DFT results

crystal  system  method  remark  result
H-treated OSi2≡Si dangling bond near the interface of the Al2O3/SiO2 bilayer on Si(001)  at a depth of 0.6 Å in Si, measured from interface 1 between its upper (001) face and SiO2  HSE06  one site in one model; a lower structure may be missing; this method missed its lab check  passivation reaction energy (negative if exothermic) exchanging atoms with H2 molecules (Fermi level at mid-gap of Si) -1.36 eV
substitutional P on the Si site with added H near the SiO2/4H-SiC{0001} interface  at a depth of 3.2 Å in 4H-SiC, measured from interface 1 between its Si face (0001) and SiO2  r²SCAN  one site in one model; not checked against measurements  passivation reaction energy (negative if exothermic) exchanging atoms with H2 molecules (Fermi level at mid-gap of 4H-SiC) 1.90 eV
an N dangling bond (backed by two Si and one Ga) with added H near the interface of Si3N4 on the polar faces of GaN  1.3 Å into the amorphous Si3N4 from interface 1, the Ga face, (0001), of GaN against Si3N4  r²SCAN  one site in one model; a lower structure may be missing; not checked against measurements  passivation reaction energy (negative if exothermic) exchanging atoms with H2 molecules (Fermi level at mid-gap of GaN) -1.47 eV
complex of hydrogen with silicon-site indium close to where HfO2 meets (001)-oriented Si  at a depth of 3.0 Å in Si, measured from interface 1 between its upper (001) face and HfO2  r²SCAN  one site in one model; its depth differs with its charge; not checked against measurements  passivation reaction energy (negative if exothermic) exchanging atoms with H2 molecules (Fermi level at mid-gap of Si) -0.60 eV